First-principles data

We ran r2SCAN on YTa3O9 [P21/m] and found that its formation energy from the elements is -3.3 eV/atom.
When CrRh₃S₄ [P4̄3m] is calculated with r2SCAN, the formation energy from the elements is -0.5 eV/atom.
We ran r2SCAN on NiRh₄Ge₂ [R3̄m] and found that its formation energy from the elements is -0.4 eV/atom.
When CsCuCrCl₆ [C2] is calculated with r2SCAN+U+rVV10, the formation energy from the elements is -1.4 eV/atom.
We ran r2SCAN on Ba₃SrCl₄F₄ [P4mm] and found that its formation energy from the elements is -3.6 eV/atom.
When CaScRh [P4/nmm] is calculated with r2SCAN, the formation energy from the elements is -0.6 eV/atom.
When Ca2Ni16Ga [R3m] is calculated with r2SCAN, the formation energy from the elements is -0.1 eV/atom.
We ran r2SCAN on Sc8C3S4F [R-3m] and found that its formation energy from the elements is -1.8 eV/atom.
We ran r2SCAN+rVV10 on PtP₄F₁₂ [I4̄3m] and found that its formation energy from the elements is -2.5 eV/atom.
We ran r2SCAN on Al₂O₃ [Pbca] and found that its formation energy from the elements is -3.3 eV/atom. In experiments on Al2O3 (phase not stated), the formation enthalpy is -1669.8 kJ/mol (298 K).
When Ag₂PbCuBr₆ [P1] is calculated with r2SCAN+U+rVV10, the formation energy from the elements is -0.6 eV/atom.
When Ca3Fe2Zr2SiO12 [I41/acd] is calculated with r2SCAN+U, the formation energy from the elements is -3.1 eV/atom.